First-principles data

When the Al-S pair (Al on Cu's site and S on Cu's site) in Cu (space group Fm-3m) (108-site supercell, 4.42 Å apart, on lattice sites 4.37 Å apart, sharing 2 host neighbours) is calculated with RPBE on rescaled r2SCAN geometries (remark: the same calculation in r2SCAN missed its lab check on indium's pairs in Cu and Ag), the Eb (positive if bound) is 0.010 eV.
When single Re adatom on a free-standing h-BN monolayer containing a single B vacancy is calculated with rev-vdW-DF2 on r2SCAN+rVV10 geometries (remark: the same calculation in r2SCAN+rVV10 missed its lab check; a second code binds it more weakly), the binding strength at the deepest site, measured from the isolated atom (positive if bound) is 9.20 eV and the energy at the penetration transition state, referenced to the free atom is -8.09 eV.
When one W atom on unsupported monolayer h-BN with a four-atom pore (one B and its three neighbours missing) is calculated with rev-vdW-DF2 on r2SCAN+rVV10 geometries (remark: the same calculation in r2SCAN+rVV10 missed its lab check), the binding strength at the deepest site, measured from the isolated atom (positive if bound) is 3.52 eV and the lowest-energy-site energy with respect to an adatom on the pristine monolayer is -3.17 eV.
When one molybdenum atom on an unsupported 1H-NbS2 monolayer with a pair of sulfur vacancies stacked directly above one another in the two faces is calculated with RPBE on rev-vdW-DF2 geometries (remark: the same calculation in r2SCAN+rVV10 missed its lab check), the binding strength at the deepest site, measured from the isolated atom (positive if bound) is 4.67 eV, the energy at the penetration transition state, referenced to the free atom is -2.56 eV, the lowest-energy-site energy with respect to an adatom on the pristine monolayer is -0.32 eV and the energy at the through-sheet saddle point with respect to an adatom on the defect-free sheet is 1.78 eV.
We ran r2SCAN+rVV10 on Al adatom on a free-standing 1T-SnS2 monolayer containing a single top-layer S vacancy (remark: this method missed its lab check; a site away from the opening is lower) and found that its binding strength at the deepest site, measured from the isolated atom (positive if bound) is 4.95 eV, its energy at the most stable site relative to bulk Al is -1.22 eV and its lowest-energy-site energy with respect to an adatom on the pristine monolayer is -1.34 eV.
When one Li atom on free-standing graphene with a Stone-Wales defect is calculated with rev-vdW-DF2 on r2SCAN+rVV10 geometries (remark: the same calculation in r2SCAN+rVV10 missed its lab check), the binding strength at the deepest site, measured from the isolated atom (positive if bound) is 1.69 eV, the energy at the penetration transition state, referenced to the free atom is 1.60 eV, the lowest-energy-site energy with respect to an adatom on the pristine monolayer is -0.38 eV and the energy at the through-sheet saddle point with respect to an adatom on the defect-free sheet is 2.91 eV.
We ran r2SCAN+rVV10 on Bi single atom on defective free-standing 1H-MoSe2 monolayer with a seven-atom vacancy (1 Mo + its 6 Se neighbours) (remark: this method missed its lab check; the empty opening is metastable) and found that its binding strength at the deepest site, measured from the isolated atom (positive if bound) is 5.77 eV, its energy at the most stable site relative to bulk Bi is -3.22 eV and its lowest-energy-site energy with respect to an adatom on the pristine monolayer is -5.44 eV.
When interstitial O paired with Si substituting for Al in cubic aluminum (Al) (space group Fm-3m, no. 225) (108-site supercell, 3.29 Å apart, sharing 2 host neighbours, O beside 4 Al) is calculated with RPBE on rescaled r2SCAN geometries (remark: not checked against measurements; takes r2SCAN's k-mesh correction, which is too large for this functional; may not be converged with the k-mesh), the Eb (positive if bound) is 0.020 eV.
When one Ni atom on unsupported monolayer h-BN with a four-atom pore (one N and its three neighbours missing) is calculated with rev-vdW-DF2 on r2SCAN+rVV10 geometries (remark: the same calculation in r2SCAN+rVV10 missed its lab check), the binding strength at the deepest site, measured from the isolated atom (positive if bound) is 6.02 eV, the energy at the penetration transition state, referenced to the free atom is -5.99 eV, the lowest-energy-site energy with respect to an adatom on the pristine monolayer is -4.91 eV and the energy at the through-sheet saddle point with respect to an adatom on the defect-free sheet is -4.88 eV.
When one aluminum atom on an unsupported 1H-MoSe2 monolayer with a pair of selenium vacancies stacked directly above one another in the two faces is calculated with RPBE on r2SCAN+rVV10 geometries (remark: the same calculation in r2SCAN+rVV10 missed its lab check), the binding strength at the deepest site, measured from the isolated atom (positive if bound) is 1.71 eV, the energy at the penetration transition state, referenced to the free atom is -0.18 eV, the lowest-energy-site energy with respect to an adatom on the pristine monolayer is -0.93 eV and the energy at the through-sheet saddle point with respect to an adatom on the defect-free sheet is 0.60 eV.
We ran rev-vdW-DF2 on Pb/1H-NbS2 monolayer with one upper-face S monovacancy (one Pb atom, no substrate) (remark: the same calculation in r2SCAN+rVV10 missed its lab check) and found that its binding strength at the deepest site, measured from the isolated atom (positive if bound) is 3.65 eV, its energy at the penetration transition state, referenced to the free atom is 1.54 eV, its energy at the most stable site relative to bulk Pb is -0.50 eV, its ETS for penetration vs. bulk Pb is 4.69 eV, its lowest-energy-site energy with respect to an adatom on the pristine monolayer is 0.49 eV and its energy at the through-sheet saddle point with respect to an adatom on the defect-free sheet is 5.68 eV.
When single copper adatom on suspended monolayer MoS2 (1H polytype) without defects is calculated with RPBE on r2SCAN+rVV10 geometries (remark: the same calculation in r2SCAN+rVV10 missed its lab check), the binding strength at the deepest site, measured from the isolated atom (positive if bound) is 0.78 eV and the energy at the penetration transition state, referenced to the free atom is 3.70 eV.
When interstitial H paired with Al substituting for Ir in cubic iridium (Ir) (space group Fm-3m, no. 225) (108-site supercell, 2.14 Å apart, sharing 4 host neighbours, H beside 5 Ir) is calculated with RPBE on rescaled r2SCAN geometries (remark: not checked against measurements), the Eb (positive if bound) is 0.019 eV.
We ran HSE06+rVV10 on r2SCAN+rVV10 geometries on Rh adatom on freestanding h-BN (monolayer) with a four-atom pore, made by removing one N and its three neighbours, with each of the 6 rim atoms capped by a single H (remark: the same calculation in r2SCAN+rVV10 missed its lab check) and found that its binding strength at the deepest site, measured from the isolated atom (positive if bound) is 1.15 eV, its energy at the penetration transition state, referenced to the free atom is -0.56 eV, its lowest-energy-site energy with respect to an adatom on the pristine monolayer is -0.19 eV and its energy at the through-sheet saddle point with respect to an adatom on the defect-free sheet is 0.40 eV.
When one Cr atom on a perfect GaSe monolayer without a substrate is calculated with HSE06+rVV10 on r2SCAN+rVV10 geometries (remark: the same calculation in r2SCAN+rVV10 missed its lab check), the binding strength at the deepest site, measured from the isolated atom (positive if bound) is 0.94 eV and the energy at the penetration transition state, referenced to the free atom is 0.04 eV.
When one W atom on free-standing monolayer 1H-WSe2 with a vacancy of one W and all its six Se neighbours is calculated with r2SCAN+rVV10 (remark: this method missed its lab check; the empty opening is metastable), the binding strength at the deepest site, measured from the isolated atom (positive if bound) is 8.62 eV, the energy at the penetration transition state, referenced to the free atom is -7.72 eV, the energy at the most stable site relative to bulk W is -0.26 eV, the ETS for penetration vs. bulk W is 0.64 eV, the lowest-energy-site energy with respect to an adatom on the pristine monolayer is -7.44 eV and the energy at the through-sheet saddle point with respect to an adatom on the defect-free sheet is -6.54 eV.
We ran r2SCAN+rVV10 on W adatom on a free-standing 1T-PtSe2 monolayer containing a single top-layer Se vacancy (remark: this method missed its lab check; a lower state that displaces an atom of the sheet isn't counted) and found that its binding strength at the deepest site, measured from the isolated atom (positive if bound) is 5.86 eV and its energy at the most stable site relative to bulk W is 2.50 eV.
We ran rev-vdW-DF2 on r2SCAN+rVV10 geometries on single ruthenium adatom on suspended monolayer SnS2 (1T polytype) without defects (remark: the same calculation in r2SCAN+rVV10 missed its lab check; may not be converged) and found that its binding strength at the deepest site, measured from the isolated atom (positive if bound) is 5.58 eV and its energy at the penetration transition state, referenced to the free atom is -3.54 eV.
When one Mo atom on free-standing pristine monolayer 1T-ZrS2 is calculated with r2SCAN+rVV10 (remark: this method missed its lab check; may not be converged), the binding strength at the deepest site, measured from the isolated atom (positive if bound) is 3.56 eV, the energy at the penetration transition state, referenced to the free atom is -0.93 eV, the energy at the most stable site relative to bulk Mo is 2.43 eV and the ETS for penetration vs. bulk Mo is 5.06 eV.
We ran r2SCAN+rVV10 on single Pd atom on suspended graphene with a hexavacancy (one C6 ring missing) whose 6 rim atoms are each saturated with one H (remark: this method missed its lab check) and found that its binding strength at the deepest site, measured from the isolated atom (positive if bound) is 1.74 eV, its energy at the penetration transition state, referenced to the free atom is -1.03 eV, its energy at the most stable site relative to bulk Pd is 2.70 eV, its ETS for penetration vs. bulk Pd is 3.41 eV, its lowest-energy-site energy with respect to an adatom on the pristine monolayer is -0.22 eV and its energy at the through-sheet saddle point with respect to an adatom on the defect-free sheet is 0.49 eV.
We ran RPBE on r2SCAN+rVV10 geometries on one zinc atom on an unsupported 1H-WSe2 monolayer with a pair of selenium vacancies stacked directly above one another in the two faces (remark: the same calculation in r2SCAN+rVV10 missed its lab check) and found that its binding strength at the deepest site, measured from the isolated atom (positive if bound) is -0.63 eV, its energy at the penetration transition state, referenced to the free atom is 2.74 eV, its lowest-energy-site energy with respect to an adatom on the pristine monolayer is 0.50 eV and its energy at the through-sheet saddle point with respect to an adatom on the defect-free sheet is 2.62 eV.
We ran rev-vdW-DF2 on r2SCAN+rVV10 geometries on single palladium adatom on suspended monolayer ZrS2 (1T polytype) without defects (remark: the same calculation in r2SCAN+rVV10 missed its lab check) and found that its binding strength at the deepest site, measured from the isolated atom (positive if bound) is 3.68 eV.
We ran rev-vdW-DF2 on r2SCAN+rVV10 geometries on a single Mn atom on free-standing graphene with a 3-atom vacancy cluster (trivacancy) (remark: the same calculation in r2SCAN+rVV10 missed its lab check) and found that its binding strength at the deepest site, measured from the isolated atom (positive if bound) is 5.54 eV and its lowest-energy-site energy with respect to an adatom on the pristine monolayer is -5.34 eV.
When Sb single atom on defective free-standing 1H-WSe2 monolayer with a seven-atom vacancy (1 W + its 6 Se neighbours) is calculated with HSE06+rVV10 on r2SCAN+rVV10 geometries (remark: the same calculation in r2SCAN+rVV10 missed its lab check; the empty opening is metastable), the binding strength at the deepest site, measured from the isolated atom (positive if bound) is 6.67 eV and the lowest-energy-site energy with respect to an adatom on the pristine monolayer is -6.36 eV.